Calculated properties

Compound	Case	Method	Remark	Result
amorphous Si₃N₄, surface groups: 4.3 NH₂/nm² + 4.3 NH/nm²	reaction [CH3O3S]* + Ru(tmm)(CO)3 → [CH3O3S]Ru(tmm)(CO)2* + CO (Ru(tmm)(CO)3 = tricarbonyl(trimethylenemethane)ruthenium) at a full inhibitor layer of methanesulfonic acid (bound by MeSO3H + NH2* → CH3SO3* + NH3; 3.4 per nm²), 1.16 nm² periodic slab, gas held at 10 Pa	transition-state theory on r2SCAN+rVV10	not checked against measurements; an unconfirmed saddle; its edge-sharing tetrahedra may be unusually reactive; one patch of a glass that a learned potential made; the slab has a lower form; with estimated vibrations	Arrhenius E_a of the reaction from the adsorbed state at 250 °C 1.95 eV; log10 of the prefactor of the reaction from the adsorbed state in s⁻¹ at 250 °C 13.5; log10 of the forward rate constant from the adsorbed state (s⁻¹) at 250 °C -5.4; log10(k_rev/s⁻¹) at 250 °C 9.5; log10 of the reactive uptake coefficient at 250 °C -17.5
SiO₂ (amorphous, dried, strained exposed Si, 1.4 free OH/nm²)	reaction GeH4 → GeH3* + H* (opening one of the surface's Si-O bonds), 1.45 nm² periodic slab, gas held at 10 Pa	transition-state theory on HSE06-D3(BJ)//r2SCAN+rVV10	r2SCAN+rVV10 missed its lab check on sticking probabilities; one patch of a glass that a learned potential made; the slab has a lower form	Arrhenius E_a of the reaction from the adsorbed state at 250 °C 0.61 eV; log10 of the forward rate constant from the adsorbed state (s⁻¹) at 250 °C 5.0; log10(k_rev/s⁻¹) at 250 °C 0.7; log10 of the forward rate per site in s⁻¹ at 250 °C, ignoring the reverse reaction -1.7
clean TiN(100)	reaction TiCl4 → TiCl3* + Cl* at a full inhibitor layer of acetic acid (bound by AcOH → C2H3O2* + ½ H2; 5.6 per nm²), less one molecule per cell,, 1.78 nm² periodic slab, gas held at 10 Pa	transition-state theory on rev-vdW-DF2//r2SCAN+rVV10	not checked against measurements; from a constrained structure, not a true saddle; with estimated vibrations	Arrhenius E_a of the reaction from the adsorbed state at 250 °C 0.57 eV; log10 of the forward rate constant from the adsorbed state (s⁻¹) at 250 °C 7.6; log10(k_rev/s⁻¹) at 250 °C 11.1; log10 of the forward rate per site in s⁻¹ at 250 °C, ignoring the reverse reaction 4.2
clean (110) facet of W	reaction ZrCl4 → ZrCl3* + Cl* at a full inhibitor layer of aniline (bound by aniline → C6H6N* + ½ H2; 2.0 per nm²), less one molecule per cell,, 1.48 nm² periodic slab, gas held at 10 Pa	transition-state theory on r2SCAN+rVV10	not checked against measurements; with estimated vibrations	Arrhenius E_a of the reaction from the adsorbed state at 250 °C 0.28 eV; log10 of the prefactor of the reaction from the adsorbed state in s⁻¹ at 250 °C 13.1; log10 of the forward rate constant from the adsorbed state (s⁻¹) at 250 °C 10.4; log10(k_rev/s⁻¹) at 250 °C 12.5; log10 of the forward rate per site in s⁻¹ at 250 °C, ignoring the reverse reaction 4.2
a-HfO₂ with an OH site density of 6.7 sites/nm²	reaction O-H* + PH3 → O-PH2* + H2, 1.19 nm² periodic slab, gas held at 10 Pa	transition-state theory on rev-vdW-DF2//r2SCAN+rVV10	this method missed its lab check on sticking probabilities; a lower path may exist; one patch of a glass that a learned potential made; with estimated vibrations	Arrhenius E_a of the reaction from the adsorbed state at 250 °C 2.30 eV; log10 of the forward rate constant from the adsorbed state (s⁻¹) at 250 °C -10.6; log10(k_rev/s⁻¹) at 250 °C -3.9; log10 of the reactive uptake coefficient at 250 °C -21.9
a-Al₂O₃ with an OH site density of 7.2 sites/nm²	reaction Mo(C6H6)2 → Mo(C6H6)* + C6H6 at a full inhibitor layer of (dimethylamino)trimethylsilane (bound by SiMe3(NMe2) + H* → SiC3H9* + C2H7N; 2.7 per nm²), less one molecule per cell,, 1.11 nm² periodic slab, gas held at 10 Pa	transition-state theory on rev-vdW-DF2//r2SCAN+rVV10	not checked against measurements; from a constrained structure, not a true saddle; one patch of a glass that a learned potential made; the slab has a lower form; the true top may be higher; with estimated vibrations	Arrhenius E_a of the reaction from the adsorbed state at 250 °C 1.44 eV; log10 of the forward rate constant from the adsorbed state (s⁻¹) at 250 °C -0.4
bare Ru(0001)	reaction HfCl4 → HfCl3* + Cl* at a full inhibitor layer of isopropanol (bound by iPrOH → C3H7O* + ½ H2; 3.8 per nm²), 1.57 nm² cell, gas at 10 Pa	transition-state theory on rev-vdW-DF2//r2SCAN+rVV10	not checked against measurements; from a constrained structure, not a true saddle; the inhibitors move aside, over an unknown barrier; the top may be a constrained point on the way into the layer; with estimated vibrations	Arrhenius E_a of the reaction from the adsorbed state at 250 °C 0.43 eV; log10 of the forward rate constant from the adsorbed state (s⁻¹) at 250 °C 8.8; log10(k_rev/s⁻¹) at 250 °C -1.4; log10 of the reactive uptake coefficient at 250 °C -5.5
clean (111) facet of Cu	reaction [C2H5S]* + HfCl4 → Cl* + [C2H5S]HfCl3 at a full inhibitor layer of ethanethiol (bound by EtSH → C2H5S* + ½ H2; 6.1 per nm²), 1.48 nm² periodic slab, gas held at 10 Pa	transition-state theory on r2SCAN+rVV10	not checked against measurements; a lower path may exist; from a constrained structure, not a true saddle; the top may be a constrained point on the way into the layer; with estimated vibrations	Arrhenius E_a of the reaction from the adsorbed state at 250 °C 1.06 eV; log10 of the prefactor of the reaction from the adsorbed state in s⁻¹ at 250 °C 12.7; log10 of the forward rate constant from the adsorbed state (s⁻¹) at 250 °C 2.5; log10(k_rev/s⁻¹) at 250 °C 11.5; log10 of the reactive uptake coefficient at 250 °C -12.0
Si(100)-(2×1), with one H on each dimer atom, carrying the product of Si-H* + RuCpEt(CO)2 → Si-RuEt(CO)2* + CpH	reaction RuEt(CO)2* + H2 → RuH(CO)2* + C2H6 (with further changes of bonds), 1.18 nm² periodic slab, gas held at 10 Pa	transition-state theory on rev-vdW-DF2//r2SCAN+rVV10	not checked against measurements; a lower path may exist; includes a rearrangement of the surface	Arrhenius E_a of the reaction from the adsorbed state at 250 °C 0.71 eV; log10 of the forward rate constant from the adsorbed state (s⁻¹) at 250 °C 6.2